First-principles data

| compound | space group | system | method | result | experiment |
|---|---|---|---|---|---|
| Mg2LaTaO6 | R-3 | (11-20) surface, 8.4 Å film | RPBE | conduction band minimum below the vacuum level 1.74 eV | - |
| orthorhombic TiO2(001) slab | Pnma, #62 | 4.5 Å thick film | PET-MAD-S 1.6 (machine-learned potential) | surface energy σ 0.83 J/m^2 | TiO2 (rutile, P42/mnm): mean surface energy = 2.2 J/m² (anhydrous surface) |